Formula, Symmetry, System, Theory, Result
NbVC2 (niobium vanadium carbide), "R-3m, rhombohedral", -, PET-OMat-S (machine-learned potential), mean atomic volume 10.3 A^3/atom
BiSb (bismuth antimonide), "R3m, rhombohedral", -, rSCAN, mean atomic volume 34.4 A^3/atom
InScO3 (indium scandium oxide), "C2/m, monoclinic", -, DFT (PBEsol), electron effective mass m* 0.41 m_e
Sr3Ti2SnO9, P4/mmm, +4.5% biaxial strain in the (001) plane, SevenNet-l3i5 (machine-learned potential), "strain energy Es 47.51 meV per atom; average in-plane normal stress (+ tensile, − compressive) 12.27 GPa"